First-principles data

Crystal; Space group; Case; Method; Remark; Result
3R-molybdenum(IV) sulfide; -; Sn incorporated on the Mo sublattice, using elemental reference phases for the atomic chemical potentials; r2SCAN+rVV10 with HSE06 band edges; not checked against measurements; "formation energy with the Fermi level at midgap 5.03 eV; equilibrium charge state for a mid-gap Fermi level -1 e"
Sb + Ta system (two neutral atoms in free space); -; lowest-energy state found, ratio of the interatomic potential to the unscreened nuclear repulsion; scalar-relativistic r2SCAN; "not checked against measurements; lacks spin-orbit coupling, which matters here"; "screening function at an interatomic distance of 1.1 Å 0.00382; screening function at an interatomic distance of 1.2 Å 0.00274; screening function at an interatomic distance of 1.3 Å 0.00197; screening function at an interatomic distance of 1.4 Å 0.00139; screening function at an interatomic distance of 1.5 Å 0.000980; screening function at an interatomic distance of 1.6 Å 0.000680"
reaction Ni(CH2CHCH2)Cp(g) + SiH3CH3(g) → NiSi(s) + CpH(g) + CH3CHCH2(g) + 1/2 H2(g) + CH3(g); -; -; optB88-vdW//rev-vdW-DF2; this method missed its lab check, putting depositions too far uphill; "electronic energy change of the reaction, ΔE 0.11 eV; reaction Gibbs energy at 200 °C with all gaseous species at partial pressures of 1 bar -0.93 eV; reaction Gibbs energy at 300 °C with all gaseous species at partial pressures of 1 bar -1.14 eV; reaction Gibbs energy at 400 °C with all gaseous species at partial pressures of 1 bar -1.35 eV"
gallium(III) nitride; P63mc; I2-type BSF on (0001), electron concentration 10×10²⁰ cm⁻³; LDA on r2SCAN geometries; not checked against measurements; planar fault energy 24.3 mJ/m²
MeSO3H adsorbed on hydroxylated monoclinic HfO2(-111), with 2.3 terminal OH and 2.3 bridging OH per nm²; -; non-dissociative adsorption, θ = 0.76 nm⁻²; r2SCAN+rVV10; at best metastable, as a reacted form is lower in r2SCAN+rVV10; "net charge of the adsorbed species by Bader partitioning 0.02 e; vacuum level shift upon adsorption -0.97 eV"
NiAl; Pm-3m; interstitial O, another low site, O next to 2 Al and 4 Ni, 1.43 Å from the nearest ideal Al site; r²SCAN; -; "shortest oxygen-aluminum distance 1.73 Å; shortest oxygen-nickel distance 2.18 Å"
gas-phase reaction Cu(hfac)(OH2) → Cu(hfac) + H2O; -; hfac: hexafluoroacetylacetonato; a collision-limit estimate on ωB97M(2)//PBE0-D3(BJ); not checked against measurements; "upper-bound log10 k(p→∞) at 200 °C, with k in s⁻¹ 6.7; upper-bound log10 k(p→∞) at 300 °C, with k in s⁻¹ 8.4; upper-bound log10 k(p→∞) at 400 °C, with k in s⁻¹ 9.6"
gas-phase electron-impact dissociative ionization AsOBr3 + e⁻ → AsOBr2⁺ (rearranged) + Br + 2e⁻; -; -; CCSD(T)//ωB97X-D3(BJ); not checked against measurements; thermochemical threshold Eth(0 K) 11.25 eV
charge-compensated Y-doped tetragonal ZrO2 (P42/nmc) with Y on 6.25% of cation sites and vacancies on 1.56% of O sites; -; epitaxially strained to the (001) plane of the polar phase at +1% biaxial strain, in its own lowest-energy orientation, single Zr30Y2O63 SQS; HSE06 on r2SCAN+rVV10 geometries; not checked against measurements; calculated Eg (counting any defect levels) 5.51 eV
clean Si(001)-2×1, with one As atom just under the site; -; reaction SiH3CH3(g) → SiH2CH3* + H* (dissociative adsorption) at the two atoms of one dimer (bare Si and bare Si), 2.36 nm² cell; HSE06-D3(BJ)//r2SCAN+rVV10; "not checked against measurements; its electronic state is in doubt"; "adsorption energy of the reactant before it reacts (negative values mean binding) -0.70 eV; reaction energy relative to the separated reactants -2.24 eV"
a-InGaO (In:Ga = 1:5); -; O atom (bonded to 3 Ga at 1.83 to 1.93 Å), non-defective cell, melt-quench realization 1; r²SCAN; "such values missed their lab check; a learned potential made the glass"; "¹⁷O quadrupolar coupling constant C_Q 4.41 MHz; quadrupolar asymmetry parameter ηQ 0.34"
bare Au(111) substrate; -; ordered monolayer of the carboxylic acid C13H26O2 (R-COOH → RCOO* + ½ H2, R = dodecyl), packing density 3.92 molecules/nm², 2 per supercell; optB88-vdW on rev-vdW-DF2 geometries; "not checked against measurements; noisy by about 0.05 eV; without the herringbone reconstruction"; Φ_bare 5.50 eV
free-standing ZrO2 slab (parent phase: monoclinic P21/c, orientation: (-101), cation layers: 8); -; 1 H2O adsorbed on each surface per 35 Å² cell; one-shot HSE06 on r2SCAN+rVV10 orbitals and geometries; "not checked against measurements; sensitive to the arrangement of H; the k-mesh can miss a band edge"; electron affinity from the bulk CBM, averaged over both surfaces 2.41 eV
indium(III) nitride; P63mc; Fe substituting for In at the I2 intrinsic stacking fault on (0001), defect charge of 0; r²SCAN; -; "magnetic moment of the iron atom on the lattice site closest to the fault 3.90 μ_B; magnetic moment of Fe far from the fault 3.91 μ_B"
(30-31) twin boundary in TaN of WC structure type; -; -; GGA-PBEsol; not checked against measurements; γGB 2.532 J m-2
CoTe2; P-3m1; r2SCAN structure; PBEsol + Boltzmann transport with a constant mean free path; "not checked against measurements; without dispersion, so weakly bound layers or chains may lie too far apart"; "transverse ordinary magnetoresistance Δρ/ρ0 (three-axis mean, B × mean free path = 100 T·nm) 0.40 %; transverse ordinary magnetoresistance Δρ/ρ0 (three-axis mean, B × mean free path = 1000 T·nm) 16 %; longitudinal orbital magnetoresistance Δρ/ρ at Bℓ = 100 T nm, averaged over three axes 0.30 %; longitudinal orbital magnetoresistance Δρ/ρ at Bℓ = 1000 T nm, averaged over three axes 14 %"
borophosphosilicate glass with a 3:2:14 molar ratio of boron to phosphorus to silicon (model composition Si28B6P4O75); -; reaction Si-O + HF → Si-F + H-O of one molecule with one Si-O bond, attack at the Si of one SiO4 unit, 1.61 Å bond taken as typical, leaving O shared by 2 Si with a bridging angle of 137°; PBE0-D3(BJ) on r2SCAN+rVV10 geometries; "not checked against measurements; the glass is a bond-switching model"; pre-reactive complex energy relative to the separated reactants (free molecule and empty glass) -0.17 eV
diamond cubic Si; Fd-3m; Y on Si's site, charge -1, Y relaxed off the site; PBEsol (partly with r2SCAN force constants) + T-matrix; "not checked against measurements; from a small supercell, whose images affect the defect strongly; rough, as it relaxed to another structure than r2SCAN's; that move may be an artifact of one k-point; rough, as its distortion may be an artifact of one k-point"; ν_res for phonon scattering 1.5 THz
O at the asymmetric 61.9° grain boundary (1 -5 5)/(-7 -1 1) (Σ17) in fluorite CoSi2; -; lowest-energy structure located, 3.96 solutes per nm²; GGA-PBEsol; "not checked against measurements; the solute changed the boundary's structure; a lower structure may exist"; mean energy change per solute atom on segregation from its lowest-energy site in bulk CoSi2 (negative if trapped) -1.74 eV
2H-WS2 (P63/mmc) with Br on 1.56% of the S sites (5.7×10²⁰ cm⁻³); -; bulk layered crystal, periodic array of neutral dopants, at the undoped r2SCAN+rVV10 lattice, no spin-orbit coupling; r2SCAN on r2SCAN+rVV10 geometries; "not checked against measurements; the sampled k-points may miss some valleys"; electron Fermi energy (EF − Ec) with the donors replaced by host atoms and their electrons compensated by jellium 0.135 eV
gas-phase dissociation GeH2Me⁺ → GeHMe + H⁺; -; -; ωB97M-V//ωB97X-D3(BJ); not checked against measurements; energy of dissociation at 0 K 8.52 eV
Mo(110), with half a layer of O in threefold hollows (2×1); -; "surface Mo atom (bonded to O and 10 Mo, and to C of the adsorbate; 1.1 Å below the adsorbate-free surface's top heavy atom) beside intact adsorbed 3-hexyne, coverage 0.89 per nm²"; PBEsol ΔSCF on r2SCAN+rVV10 geometries; "its lab check passed, but had no case like this; a bond of the surface opens"; "Mo 3d5/2 core-electron binding energy (CEBE) from EF on a scale anchored to one measured line 228.18 eV; Mo 3d5/2 binding energy shift relative to the substrate peak 0.28 eV"
a-GaZnO (Ga:Zn = 2:1); -; "Ga atom (bonded to 4 O; 3.57 Å from the defect) at interstitial H (charge +1; as a hydroxyl; nearest metals Ga at 2.2 Å, Ga at 2.3 Å, Ga at 2.6 Å, Ga at 2.8 Å and Ga at 3.4 Å)"; LAK on r2SCAN geometries; "such values missed their lab check; a learned potential made the glass"; ⁷¹Ga quadrupole coupling constant (C_Q) 22.6 MHz
HF-assisted hydrolysis of the Si-Cl bond of SiH(SiH3)2-Cl (cluster model of halogen-etched Si) in water; -; 3 extra explicit H2O, [etchant] = 1 M, associative pathway; ωB97M-V/C-PCM//B3LYP-D4; "this method missed its lab check; no saddle was found, so a constrained structure stands in for it"; ΔG‡(TS1) vs. separated reactants (Si–O formation, 25 °C) 42.1 kJ mol⁻¹
hafnium zirconate; Pc; F–H defect pair (F_O–H_i), polar orthorhombic phase, Hf and Zr in alternate (001) planes, charge +1, spin 1/2, on the O site with 1 Hf and 2 Zr at a mean 2.11 Å, about C1 symmetry, nucleus: F with 2 Zr at 2.20 to 2.30 Å, 1 Hf at 2.25 Å and 1 O at 2.46 Å, part of the defect, 2.2 Å from the atom with the most spin; r2SCAN on HSE06 geometries; "this charge is never the stable one; in a test radical the isotropic part was over 25% off the all-electron value"; "Fermi contact hyperfine constant for ¹⁹F 5.13 MHz; anisotropic hf coupling A_aniso of ¹⁹F (A∥ = A_iso + 2A_aniso) 6.45 MHz"
gas-phase reaction WCl6 → WCl5 + Cl; -; -; r2SCAN-D4//PBE0-D3(BJ); spin-orbit coupling is treated only roughly; bond dissociation enthalpy, ΔH_298 241.0 kJ mol⁻¹
ZrO2:Al (Pca2₁, 6.25% cation-site substitution, 1.56% of O sites vacant for charge balance); -; uniform cation-plane-crossing switching path through Pbcm (oxygen crosses), (001) film, ε_biax = -3%, one quasirandom Zr30Al2O63 cell; r2SCAN+rVV10; -; "mean anion travel with respect to the cation sublattice 0.690 Å; effective charge per anion over the polarisation reversal path -1.95 e"
Sb-doped 4H-SiC (P6₃mc, 1.0×10²¹ cm⁻³, 2.08% of Si sites substituted); -; neutral dopant in a periodic supercell, hexagonal site with 4 C neighbors, undoped r2SCAN lattice parameters, 3m site symmetry, without SOC; TASK on r2SCAN geometries; "not checked against measurements; another form is close in energy, and other methods may prefer it"; "relative band velocity at EF (doped/undoped, with the dopant-array band-folding correction) 0.99; spectral weight of the band crossing EF after unfolding 95 %; contribution of antimony orbitals to the band on the Fermi surface (FS) 7.5 %; replaced-atom character of the undoped band at the Fermi surface 1.5 %"
niobium diboride; P6/mmm; Cu interstitial defect; RPBE on r2SCAN geometries; "not checked against measurements; it pushes an atom of B off its site"; dissolution energy of Cu, referenced to bulk Cu 6.04 eV
V_O defect in the interface region of a-HfO2 on a-InGaZn4O7; -; 2.7 Å deep in the a-InGaZn4O7 layer measured from interface 1, bonded to 1 Ga and 3 Zn; HISS; "one site in one model; includes a wider rearrangement of the stack; not converged with the cell's size; a lower structure may be missing; the same calculation in HSE06 missed its lab check"; spacing of the (q/q−1) and (q+1/q) charge transition levels, U_eff = ε(q/q−1) − ε(q+1/q), at q = +1 -1.45 eV
the gas-phase dissociative electron attachment e⁻ + InH2(NH3) → InH2⁻ + NH3; -; -; r2SCAN-D4//ωB97X-D3(BJ); not checked against measurements; thermochemical threshold Eth(0 K) -0.69 eV
clean TiN(100) surface; -; "reaction [C2H5O]* + Mo(PhEt)2 → [C2H5O]Mo(PhEt)* + PhEt (Mo(PhEt)2 = bis(ethylbenzene)molybdenum) at a full inhibitor layer of ethanol (bound by EtOH → C2H5O* + ½ H2; 6.7 per nm²), less one molecule per cell,, supercell area of 1.78 nm²"; r2SCAN+rVV10; "not checked against measurements; an unconfirmed saddle"; "saddle-point energy relative to the isolated reactants 1.67 eV; activation energy from the adsorbed state 2.56 eV"